We ran HSE06 on r2SCAN geometries on an O atom (bonded to 1 Ga and 2 Zn; 3.75 Å from the defect) at interstitial H (charge +1; as a hydroxyl; nearest metals Zn at 2.4 Å, In at 2.5 Å, Zn at 2.8 Å, Zn at 2.9 Å and Ga at 3.2 Å) in InGaZnO4 (amorphous, low density, 4.75 g/cm³) (remark: such values missed their lab check; a learned potential made the glass; includes a lasting rearrangement of the glass) and found that its ¹⁷O NMR quadrupolar coupling parameter C_Q is 4.87 MHz.